| crystal | symmetry | system | functional | remark | energy of formation [eV] |
|---|---|---|---|---|---|
| Ag2ZnSnS2Te2 | Fmm2 | neutral S vacancy, 32-atom cell, from the pure elements | PBEsol+D3(BJ) | doubtful: it includes the strain energy of another functional's geometry | 2.4 |
| Mg6InGa5 | C2/m | neutral Mg vacancy (next to 6 Ga, 2 In and 4 Mg), 24-atom cell, from the pure elements | DFT-LDA | doubtful: it includes the strain energy of another functional's geometry | 0.6 |